octalithium plumbate (space group R-3, #148), (0001) facet, outermost layer 3 Li, subsurface 3 O, from the bulk band edges by DFT (r2SCAN) → IP 4.33 eV
Ni3GeS4 (space group C2), (100) surface, ending in S over S and 2 Ni, from the bulk band edges by DFT (r2SCAN) → IP 5.59 eV
Au3La3Sb4 (space group I-43d, #220), (211) facet, outermost layer Sb, subsurface La, from the bulk band edges by hybrid DFT (HSE06) → IP 4.27 eV
TiMnO4 (space group P2_1/c, #14), (10-1) facet, outermost layer 2 O, subsurface MnTi, from the bulk band edges by r²SCAN+U → IP 7.75 eV
Sm(SeO3)Cl (space group Pnma), (001) surface, ending in OCl over Se, from the bulk band edges by hybrid DFT (HSE06) (remark: 4f levels left out) → IP 8.24 eV
β-B2O3 (space group Cmc21), (110) surface, ending in BO over O, from the bulk band edges by DFT (r2SCAN) → IP 8.32 eV
Mo3FeS4 (space group P-1, #2), (100) facet, outermost layer Fe, subsurface S, from the bulk band edges by hybrid DFT (HSE06) → IP 5.23 eV
GdCsSiS4 (space group P2_12_12_1, #19), (001) facet, outermost layer Cs, subsurface S, from the bulk band edges by hybrid DFT (HSE06) → IP 4.40 eV